Computed values

a-InGaZnO4 at a low density of 5.24 g/cm³, O atom (bonded to 2 In and 1 Zn; 1.82 Å from the defect) at interstitial H (charge -1; as a hydroxyl; nearest metals Zn at 2.5 Å, In at 2.7 Å, In at 2.9 Å, Zn at 3.0 Å and In at 3.4 Å) by r2SCAN (remark: such values missed their lab check; a learned potential made the glass; the structure isn't a minimum in HSE06; it may ionize in a larger cell; metals trap two of the electrons, and in HSE06 such forms are almost never as stable as charge +1) → ¹⁷O QCC (C_Q) 3.70 MHz, asymmetry η_Q of the quadrupole coupling tensor 0.83